Calculated properties

- aluminum nitride (AlN) in P6₃mc, no. 186, decohesion at a (101̄0) layer of scandium atoms substituting for aluminum, WZ phase, Sc coverage of the plane 1.62 nm⁻² = 1 per 4 primitive surface cells, cell charge q = 0, interlayer distance at the cut 1.79 Å, both surfaces Al–N terminated: r2SCAN (remark: not checked against measurements) change in work of separation per Sc solute atom vs. the undoped crystal, without surface relaxation -0.92 eV, ideal cleavage strength (rigid separation) 42.5 GPa, relative change in cohesive strength (peak traction) vs. the pure crystal -4.7 %
- Cu in Fm-3m, cleavage through a sheet of Sc on Cu sites in the (111) plane, 4.52 Sc per nm² or 1 per 4 primitive cells of the plane, neutral cell, cut between atomic planes 2.06 Å apart: r2SCAN (remark: not checked against measurements) change in work of separation per Sc solute atom vs. the undoped crystal, without surface relaxation -0.36 eV, ideal cleavage strength (rigid separation) 19.9 GPa, relative change in cohesive strength (peak traction) vs. the pure crystal -10.5 %